{"formula": "Sr2AuO2F", "sg": "R-3m", "xc": "DFT-r2SCAN", "absolute value of eQV_zz/h at the gold nucleus [MHz]": 637, "highest-frequency Au NQR line [MHz]": 319}
{"formula": "ScInSe3", "sg": "Cmc21", "xc": "r2SCAN+rVV10 and r2SCAN", "polaron effective mass m_p* (holes) [m_e]": 0.96}
{"formula": "Ti3Mn2Rh", "sg": "P4/mmm", "xc": "DFT-r2SCAN", "mean spins by Hirshfeld partitioning (Mn) [μB]": 1.00}
{"formula": "KNa2HgF6", "sg": "R3", "xc": "DFT-HSE06", "largest sphere-integrated Hg moment magnitude [μB]": 0.32, "largest sphere-integrated F moment magnitude [μB]": 0.14}
{"formula": "Sc3AuCN", "sg": "P-3m1", "xc": "DFT-r2SCAN", "Sc–C nearest-neighbor distance [Å]": 2.19, "Sc–N nearest-neighbor distance [Å]": 2.22, "Sc–Au nearest-neighbor distance [Å]": 2.86}
{"formula": "Sr3BiO6", "sg": "R-3", "xc": "DFT-r2SCAN", "D_sw [meV Å²]": 591, "exchange stiffness constant [pJ/m]": 1.4}
{"formula": "Nb2Fe3Pt4", "sg": "C2/m", "xc": "r2SCAN+SOC", "orbital contribution to the Nb magnetic moment with spins oriented along [0.56 0 1] [μB]": -0.014, "Nb orbital moment for magnetization along the b axis [μB]": -0.011}
{"formula": "ZnAl2S4(100) (Fd-3m)/CsCuO(100) (Cmcm) stack", "xc": "r2SCAN+rVV10 with HSE06 band edges", "remark": "this method missed its lab check", "valence band offset (ZnAl2S4 relative to CsCuO) [eV]": -0.91, "conduction band offset (ZnAl2S4 relative to CsCuO) [eV]": 0.32}